Computed values

crystal & space group & system & method & remark & isotropic HFCC for ¹³C [MHz] & anisotropic ¹³C HFC A$_{aniso}$ (A∥ = A$_{iso}$ + 2A_aniso) [MHz] \\
\hline
4H-SiC & P63mc & O on C's site next to interstitial H, 4H polytype, charge 0, spin 1/2, on the quasi-cubic site of C, about C1 symmetry, nucleus: C with 4 Si at 1.88 to 1.89 Å, 4.66 Å from the atom with the most spin & r2SCAN on HSE06 geometries & this charge is never the stable one; rough, as it's sensitive to the k-mesh; in a test radical the isotropic part was over 25% off the all-electron value & 16.9 & 1.34 \\